Simulation summary

According to r²SCAN ΔSCF, an O atom (neighbours Zn at 1.83 Å (which has 3 O), In at 2.15 Å (6 O), In at 2.20 Å (6 O)) in low-density a-InGaZnO4 (ρ = 4.75 g/cm³) (defect-free, quenched sample 8) (remark: not checked against measurements; a learned potential made the glass) has a core-level O 1s binding-energy shift (relative to its element's mean in the defect-free film) of -0.90 eV.
At the r²SCAN ΔSCF on r²SCAN+rVV10 geometries level, an O atom (in CO2; bonded to C; accepting an H bond from O) of reacted CO2 (inserted into a surface Si-O bond) on dried amorphous SiO2, with strained, exposed Si and 1.4 free OH per nm² (coverage 0.69 per nm²) (remark: not checked against measurements; one small patch, and a learned potential made the glass; the surface is metastable, as it has a lower form; other products may be lower) shows a core-level O 1s binding-energy shift (relative to O bonded to C in gaseous CO2) of -3.41 eV, an initial-state part of the O 1s shift (relative to O bonded to C in gaseous CO2) of -1.76 eV and a final-state (screening) part of the O 1s shift (relative to O bonded to C in gaseous CO2) of -1.65 eV.